First-principles data

According to DFT (PBEsol), Te substituting for As (site 2 of 2) in Ga2AsSb (space group P1) (1 in 8) (remark: doubtful) has a substitution energy of 0.54 eV.